Calculated properties

Si dangling bond (backed by three C) with added O near the interface of nitrided SiO2 on the polar faces of 4H-SiC, d = 0.7 Å into 4H-SiC, interface 1, 4H-SiC (0001) (Si face)/nitrided SiO2 by hybrid DFT (HSE06) (remark: one site in one model; shallow levels aren't counted; a lower structure may be missing; the passivant also bonds to other atoms) -> energetically favoured defect charge q throughout the energy gap of 4H-SiC -1 e